DFT results

DFT-PBE predicts that GaInTe<sub>5</sub>(100) surface [No. 82] (7.9 Å film) has an ionization energy of 4.8 eV.